Cs2Zn3Cd5P2As4 (Fmm2)
functional: HSE06
lattice constant a: 8.715 angstrom
b lattice parameter: 8.836 angstrom
c lattice constant: 21.61 angstrom
density: 5.532 g/cm³
average nearest-neighbor distance: 2.755 angstrom

Sn3Ge2C7 (P3m1)
functional: revTPSS
remark: doubtful: it includes the strain energy of another functional's geometry
formation energy from the elements: 0.93 eV per atom

BeCdHgSe3 (P3m1), ε_biax = +0.5% in the (0001) plane
functional: GLLB-SC
m_e*: 0.09 mₑ

Ir2Co2PtAl5 (C2/m)
functional: LDA
theoretical band gap: 0.00 eV

HfPd3Te2Se6 (P1)
functional: PET-OMAD-S (machine-learned potential)
formation energy from the elements: -0.49 eV per atom

CoNiCu6 (P4/mmm), using the NiPtCu6 cell parameters
functional: PBEsol
magnetization M: 0.19 Bohr magnetons per atom

manganese metal (Fm-3m), 10 GPa
functional: r²SCAN
remark: doubtful: it includes the strain energy of another functional's geometry
enthalpy difference with respect to the P63/mmc structure: 17.33 meV atom⁻¹

Bi4O3Te3 (R3m)
functional: HSE06
theoretical minimum direct band gap: 1.153 eV

SrBi2O4 (C2/m)
functional: HSE06+D3
volume: 18.9 A^3/atom

W2NbAl5 (I4/mmm)
functional: TM
volume: 15.4 A^3/atom

Ag4Cd5Al (P4/mmm)
functional: MACE-MPA-0 (machine-learned potential)
remark: without LO-TO splitting
highest optical phonon frequency at Γ: 166 1/cm

La2Fe4AsPN2 (Amm2), nonmagnetic calculation
functional: vdW-DF2
theoretical band gap: 0.00 eV

Fe6OF11 (Amm2)
functional: r²SCAN
largest local magnetic moment (spin contribution): 4.020 μB

CePt4In (F-43m), -1% biaxial strain in the (001) plane
functional: HSE06
remark: doubtful: the average over energy may be far from the value at the Fermi level itself, and can even change the other way
density of states within about 0.2 eV of the Fermi energy: 0.539 states/eV per atom

Sn3Br4I2 (P-3m1), ε_biax = -2% in the (0001) plane
functional: r2SCAN+rVV10
hole eff. mass (directional harmonic avg.): 1.257 mₑ
E_strained − E_unstrained: 2.858 meV atom⁻¹
mean in-plane stress σ_∥ (positive = tensile): -0.627 GPa

La4Li4SiGe3 (C2)
functional: r²SCAN
density of states within about 0.4 eV of the Fermi energy: 0.662 states/eV per atom
Voigt–Reuss–Hill shear modulus: 23.41 GPa
Hill Young's modulus E_H: 60.96 GPa
Poisson's ratio (Voigt–Reuss–Hill average): 0.302
longitudinal wave speed c_L in a polycrystal: 4.149 km s⁻¹
isotropic aggregate V_S: 2.208 km s⁻¹

HfSiCSn (Pmm2)
functional: r²SCAN
remark: doubtful
density of states within about 0.2 eV of the Fermi energy: 0.557 states/eV per atom

Mg3Hg2SeTe4 (R3m), ε_biax = -2% in the (0001) plane
functional: TASK
theoretical band gap: 1.29 eV

CaBAsO5 (P3121)
functional: SCAN+rVV10
remark: doubtful: it includes the strain energy of another functional's geometry
formation energy from the elements: -2.45 eV per atom

La2Fe2O3S2 (I4/mmm), uniaxial strain ε = +1.2% along [110]
functional: PBEsol
magnetization M: 0.85 Bohr magnetons per atom

ZrAl3-type Pd3In (I4/mmm), -1% biaxial strain in the (110) plane
functional: r²SCAN
volume: 15.9 A^3/atom

ZrNi2Cu (I4/mmm), using the ZrPd2Cu cell parameters
functional: r²SCAN
density of states within about 0.2 eV of the Fermi energy: 0.459 states/eV per atom
Fermi-surface average of v_F: 4.185 10⁵ m/s
largest local magnetic moment (spin contribution): 0.000 μB

ScSb2 (P4/nmm)
functional: HSEsol
density of states within about 0.4 eV of the Fermi energy: 0.447 states/eV per atom

Fe2Ni9Pb (P4/mmm)
functional: mBEEF
remark: doubtful: it includes the strain energy of another functional's geometry
formation energy from the elements: -0.04 eV per atom